Simulation summary

Task: estimate the TPSS result for BaCaTi₂O₆ (Amm2) (remark: doubtful).
Answer: direction-averaged hole mass mh (harmonic mean) 1.307 m₀

Q: What does DFT-LDA give for a sheet of SbGaSe₂Te (+1% biaxial strain in its plane)?
A: The strain energy is 1.514 meV atom⁻¹ and the mean normal membrane stress (tension positive) is 0.990 N/m.

Task: estimate the PBE+D3(BJ) result for MgIn₂N₂F₂ (F4̄3m) (remark: doubtful: it includes the strain energy of another functional's geometry).
Answer: E_form -0.96 eV/atom

Task: estimate the DFT-LDA result for SnGeSi₂O₈ (Imm2) (remark: doubtful: it includes the strain energy of another functional's geometry).
Answer: E_form -2.52 eV/atom

Q: What does DFT (PBE) give for TiVP₂ (Imm2) (+2.4% biaxial strain in the (010) plane)?
A: The density of states N(E) averaged over approximately EF ± 0.2 eV is 0.863 states/eV per atom, the mean magnitude of the group velocity on the Fermi surface is 1.846 10⁵ m/s, the spin polarisation in the vicinity of the Fermi level is -20.87 %, the maximum atom-resolved spin moment is 0.233 μB, the strain energy is 10.05 meV atom⁻¹ and the mean in-plane stress σ∥ (positive = tensile) is 5.001 GPa.

Q: What does r2SCAN meta-GGA give for NaBiH₆ (R3̄) (-1.5% biaxial strain in the (0001) plane) (remark: doubtful)?
A: The density of states N(E) averaged over approximately EF ± 0.2 eV is 0.033 states/eV per atom.

Task: estimate the DFT (PBEsol) result for CdSnO₃ (C2/m) (-3.6% biaxial strain in the (001) plane).
Answer: CBM effective mass 0.12 m₀

Task: estimate the MEAM (force field) result for MnFeNi₂ (Pmmm) (+1.12% shear strain between [001] and [010]).
Answer: strain energy 0.354 meV atom⁻¹ and shear stress 0.874 GPa